First-principles data

an O vacancy near the interface of SiO2 on the polar faces of 4H-SiC (5.6 Å into the amorphous SiO2 from interface 2, the C face, (000-1), of 4H-SiC against SiO2, total charge 0, reaction: Si-Si + H2O → Si-OH + H-Si) was studied in r2SCAN+rVV10 (remark: one path at one site in one model; an end point may not be fully relaxed; not checked against measurements), where its energy of the initial state with respect to the neutral site plus free H2O equals -0.29 eV, its energy of the transition state with respect to the neutral site plus free H2O equals 1.59 eV and its EFS − E(site⁰) − E(H2O, gas) equals -1.59 eV. Within RPBE, an O-vacancy defect near the SiO2/Si(001) interface, structure 3 (5.7 Å into the amorphous SiO2 from interface 1, total charge 0, reaction: Si-Si + H2O → Si-OH + H-Si) (remark: one path at one site in one model; not checked against measurements) is found to have an energy of the initial state with respect to the neutral site plus free H2O of 0.11 eV, an energy of the transition state with respect to the neutral site plus free H2O of 2.03 eV and an EFS − E(site⁰) − E(H2O, gas) of -0.86 eV. a regular Si-N bond near the interface of Si3N4 on the polar faces of Al0.25Ga0.75N (1.1 Å into the amorphous Si3N4 from interface 2, the N face, (000-1), of Al0.25Ga0.75N against Si3N4, total charge 0, reaction: Si-N + H2O → Si-OH + H-N) was studied in RPBE (remark: one path at one site in one model; the bonds that change differ from those named; an end point may not be fully relaxed; may include a change elsewhere in the stack; not checked against measurements), where its energy of the initial state with respect to the neutral site plus free H2O equals 0.74 eV. Within HISS, an O vacancy near the SiO2/Al0.25Ga0.75N interface, polar faces of Al0.25Ga0.75N (1.1 Å into the amorphous SiO2 from interface 2, the N face, (000-1), of Al0.25Ga0.75N against SiO2, total charge 0, reaction: Si-Si + H2O → Si-OH + H-Si) (remark: one path at one site in one model; the bonds that change differ from those named; an end point may not be fully relaxed; the reactants have a lower arrangement; not checked against measurements) is found to have an energy of the initial state with respect to the neutral site plus free H2O of -0.23 eV. Within HSE06, a regular Ga-O bond near the interface of SiO2 on the polar faces of GaN (0.0 Å into the GaN from interface 1, the Ga face, (0001), of GaN against SiO2, total charge 0, reaction: Ga-O + H2O → Ga-OH + H-O) (remark: one path at one site in one model; not checked against measurements) is found to have an energy of the initial state with respect to the neutral site plus free H2O of -1.26 eV and an energy of the transition state with respect to the neutral site plus free H2O of -1.12 eV. a normal Hf–O bond near the HfO2/Si interface on the (001) face (1.7 Å into the amorphous HfO2 from interface 1, the upper (001) face of Si against HfO2, total charge 0, reaction: among the atoms of Hf-O + H2O, a step that breaks Si-O, Hf-O and O-H and forms Si-O, Si-O and O-H) was studied in r2SCAN+rVV10 (remark: one path at one site in one model; not checked against measurements), where its energy of the initial state with respect to the neutral site plus free H2O equals -0.04 eV and its EFS − E(site⁰) − E(H2O, gas) equals 1.38 eV. V_O defect in the interface region of GeO2 on Ge(001) (5.1 Å into the amorphous GeO2 from interface 2, total charge 0, reaction: Ge-Ge + H2O → Ge-OH + H-Ge) was studied in RPBE (remark: one path at one site in one model; may include a change elsewhere in the stack; not checked against measurements), where its energy of the initial state with respect to the neutral site plus free H2O equals 0.11 eV and its EFS − E(site⁰) − E(H2O, gas) equals -0.21 eV.